First-principles data

| compound | space group | functional | result |
|---|---|---|---|
| YbPd$_{2}$SiP | I4mm | r2SCAN | interband ε$_{2}$ at 0.5 eV 63; interband ε$_{2}$ at 0.75 eV 40; interband ε$_{2}$ at 1 eV 21; interband ε$_{2}$ at 1.25 eV 17; interband ε$_{2}$ at 1.5 eV 15; interband ε$_{2}$ at 2 eV 13 |
| RhCuSn4 | I41/amd | r2SCAN | interband ε$_{2}$ at 3 eV 13; interband ε$_{2}$ at 5 eV 8.3 |
| Sr2Zn5Sn | Cmcm | r2SCAN | interband ε$_{2}$ at 3 eV 11; interband ε$_{2}$ at 5 eV 4.4 |
| Ce-Zn compound CeZn$_{5}$ | P6/mmm | r2SCAN | interband ε$_{2}$ at 3 eV 16; interband ε$_{2}$ at 5 eV 7.6 |